[SevenNet-0 (machine-learned potential)] Y₂Al₃SnSi (space group Cm), Sb atom occupying a Sn lattice site (SbSn), 1 in 4: substitution energy E_sub = -0.18 eV
[GGA-PBE] wurtzite MgTe (space group P6₃mc), In atom occupying a Mg lattice site (InMg), 1 in 18: substitution energy E_sub = 1.81 eV